Computed values

Crystal	Symmetry	Method	Density of states within about 0.2 eV of the Fermi energy [states/eV per atom]
Y2PtSnO6	R-3	DFT-PBE	0.550
Pt6HgSn	R-3m	DFT-PBEsol	0.524